With r2SCAN+U, we obtain for Mn2TeO6 (P42/mnm) an in-plane electron effective mass m*<sub>ab</sub> of 7.2 m0 and a m<sub>e</sub>* along c of 17 m0. Calculations on VGaInF<sub>6</sub> (P312) with r2SCAN+U yield an in-plane electron effective mass m*<sub>ab</sub> of 0.79 m0 and a m<sub>e</sub>* along c of 1.0 m0. With r2SCAN+rVV10, we obtain for C<sub>14</sub>H<sub>10</sub>Cl<sub>2</sub>N<sub>4</sub> (C2/c) an electron m* at 3° relative to the a–b plane normal of 2.9 m0, a m<sub>e</sub>* at 3° from a of 4.1 m0 and an electron effective mass along b of 46 m0. With r2SCAN+rVV10, we obtain for KFr<sub>3</sub>Te<sub>2</sub> (P-4m2) an in-plane electron effective mass m*<sub>ab</sub> of 0.29 m0 and a m<sub>e</sub>* along c of 0.30 m0. Calculations on Ca2Bi2Se5 (P-3m1) with r2SCAN+rVV10 yield an in-plane electron effective mass m*<sub>ab</sub> of 0.21 m0 and a m<sub>e</sub>* along c of 1.1 m0. With r2SCAN+rVV10, we obtain for GeSiSe3 (C2/m) an electron effective mass along b of 0.18 m0, a m<sub>e</sub>* at 9° from a of 0.46 m0 and an electron m* at 9° relative to the a–b plane normal of 3.2 m0. With r2SCAN+rVV10, we obtain for AcTbNa<sub>2</sub>Se<sub>4</sub> (P2/m) a m<sub>e</sub>* at 6° from c of 0.43 m0, an electron effective mass along b of 0.52 m0 and an electron eff. mass (6° off the (100) normal) of 0.80 m0. With r2SCAN+rVV10, we obtain for Er<sub>2</sub>PoS<sub>2</sub> (Immm) a m<sub>e</sub>* along c of 0.44 m0, an electron effective mass along the a axis of 0.75 m0 and an electron effective mass along b of 0.92 m0. Calculations on Co<sub>3</sub>Zn<sub>2</sub>O<sub>8</sub> (P-1) with r2SCAN+U yield an electron mass 16° off the [10−1] direction of 4.7 m0, an electron effective mass m* along a direction tilted 16° from the reciprocal axis b* of 14 m0 and an electron mass 8° off the [101] direction of 21 m0. With DFT-r2SCAN, we obtain for Ca<sub>2</sub>SiO<sub>4</sub> (C2) an electron effective mass along b of 0.48 m0, an electron mass 4° off the [10−1] direction of 0.49 m0 and an electron mass 16° off the [101] direction of 0.53 m0. Calculations on MoBi<sub>2</sub>O<sub>6</sub> (Pbca) with DFT-r2SCAN yield an electron effective mass along the a axis of 0.22 m0 and a m<sub>e</sub>* along c of 0.29 m0. Calculations on TiSnP<sub>2</sub>O<sub>8</sub> (P2<sub>1</sub>/m) with DFT-r2SCAN yield an electron effective mass along b of 5.2 m0 and a m<sub>e</sub>* at 3° from a of 6.7 m0. With DFT-r2SCAN, we obtain for K4ZnO3 (potassium zinc oxide) (P-1, triclinic) an electron mass 9° off the [01−1] direction of 0.43 m0, an electron mass 19° off the [111] direction of 0.45 m0 and an electron mass 13° off the [1−10] direction of 0.48 m0. With r2SCAN+rVV10, we obtain for CsCeSiSe4 (P212121) an electron effective mass along b of 24 m0. With r2SCAN+rVV10, we obtain for C<sub>26</sub>H<sub>32</sub>B<sub>2</sub>N<sub>2</sub>P<sub>2</sub> (P-1) an electron mass 25° off the [1−10] direction of 2.6 m0, an electron mass 10° off the [110] direction of 4.6 m0 and an electron m* at 13° relative to the a–b plane normal of 6.6 m0. With r2SCAN+rVV10, we obtain for In<sub>2</sub>GeSe<sub>4</sub> (C2/m) a m<sub>e</sub>* at 3° from a of 0.13 m0, an electron effective mass along b of 0.30 m0 and an electron m* at 3° relative to the a–b plane normal of 0.35 m0.